We ran r²SCAN on Pca2_1 ZrO₂:(Y,Sc) with 3.12% Y and 3.12% Sc on the cation sublattice and 1.56% charge-compensating V_O on the O sublattice (0 GPa, Zr₃₀YScO₆₃ quasirandom supercell, single configuration, single domain, 1-axis on the long axis, 3-axis on the polarization vector as defined from cubic fluorite) (remark: not checked against measurements) and found that its piezoelectric constant e33 is -1.27 C/m², its piezoelectric constant e31 is -1.60 C/m², its piezoelectric constant e32 is -1.65 C/m², its piezoelectric constant e15 is -0.24 C/m² and its piezoelectric constant e24 is 0.72 C/m².

We ran GGA-PBEsol on the band of the scissor of SiH2 bonded to two Ge (one mode per cell) at the reacting site before the step Cl* + H* → HCl(g) (with both atoms from the first of two neighbouring top atoms that aren't dimerised (SiH-Cl and SiH-H); each site atom also has an outer H) on otherwise H-covered Ge(001)-2×1, with its top layer of Si (A_cell = 2.6 nm²) (remark: not checked against measurements; rough, from few k-points) and found that its infrared intensity (per cell, summed over both in-plane directions) is 4.8 km/mol.

We ran rev-vdW-DF2//r²SCAN+rVV10 on iPrOH adsorbed on dried amorphous SiO2, with strained, exposed Si and 1.4 free OH per nm² (undissociated, 0.69 molecules/nm²) (remark: the same calculation in r2SCAN+rVV10 missed its lab check; one small patch, and a learned potential made the glass; the surface is metastable, as it has a lower form; at best metastable, as a reacted form is lower in r2SCAN+rVV10) and found that its adsorption energy (negative if bound) is -1.35 eV.

When an O atom (neighbours Ga at 1.84 Å (which has 4 O), Zn at 1.94 Å (4 O), In at 2.08 Å (5 O); 3.46 Å from the defect) at an O vacancy (charge +2; the missing O was bonded to 3 In and 1 Zn; nearest metals Zn at 2.1 Å, In at 2.5 Å, In at 2.8 Å, In at 2.9 Å and Zn at 3.2 Å) in amorphous oxide with a metal composition of In:Ga:Zn = 5:1:3 (broadening = 1 eV, energy calibrated to expt. ZnO peak) is calculated with LAK with a full core hole on r²SCAN geometries (remark: such values missed their lab check; a learned potential made the glass; includes a lasting rearrangement of the glass), the onset of the O K-edge absorption (where the cross-section reaches 0.25 Mb) is 532.17 eV, the centroid of the O K-edge absorption (over 528 to 548 eV) is 538.37 eV, the peak energy of the O K-edge absorption (1st of 2 peaks) is 535.1 eV and the peak energy of the O K-edge absorption (2nd of 2 peaks) is 544.4 eV.

We ran scalar-relativistic r²SCAN on an isolated pair of neutral F and Ni atoms (lowest electronic state found, spin-unrestricted) and found that its net number of unpaired spins (0.125 Å apart) is 1, its net number of unpaired spins (0.15 Å apart) is 1, its net number of unpaired spins (0.2 Å apart) is 1, its net number of unpaired spins (0.25 Å apart) is 1, its net number of unpaired spins (0.3 Å apart) is 1 and its net number of unpaired spins (0.35 Å apart) is 1.

When an O atom (bonded to 2 Ga and 1 Zn; 2.71 Å from the defect) at an O vacancy holding two H (charge +2; as one H on metal and a hydroxyl; the missing O was bonded to 2 Ga and 1 Zn; nearest metals Ga at 1.7 Å, Zn at 1.9 Å, Ga at 2.5 Å, Ga at 3.1 Å and In at 3.5 Å) in amorphous oxide with a metal composition of In:Ga:Zn = 1:3:2 is calculated with HSE06 on r²SCAN geometries (remark: such values missed their lab check; a learned potential made the glass), the quadrupole coupling C_Q of ¹⁷O is 5.01 MHz.

When the reaction Cu(cod)* → Cu(cyclo[CH2CH2CHCHCH2CHCHCH])* + H* on Cu(111) (cod: 1,5-cyclooctadiene) is calculated with harmonic transition-state theory on optB88-vdW//rev-vdW-DF2 (remark: the same calculation in rev-vdW-DF2 missed its lab check on barriers; the barrier may be too low, as DFT didn't follow the whole path), the log10 of the forward rate constant in s⁻¹ (200 °C) is -0.4, the log10 of the forward rate constant in s⁻¹ (300 °C) is 1.9, the log10 of the forward rate constant in s⁻¹ (400 °C) is 3.6 and the log10 of the backward rate constant in s⁻¹ (300 °C, per site at unit coverages) is 8.5.

We ran harmonic transition-state theory on r²SCAN+rVV10//rev-vdW-DF2 on CH₃CHCHC* dissociation to CH₂CHCHC* + H* over Si-terminated TiSi(210) (lattice constants b < c < a) (remark: the same calculation in rev-vdW-DF2 missed its lab check on barriers) and found that its log10 of the forward rate constant in s⁻¹ (200 °C) is 2.7, its log10 of the forward rate constant in s⁻¹ (300 °C) is 4.4, its log10 of the forward rate constant in s⁻¹ (400 °C) is 5.6 and its log10 of the backward rate constant in s⁻¹ (300 °C, per site at unit coverages) is 8.1.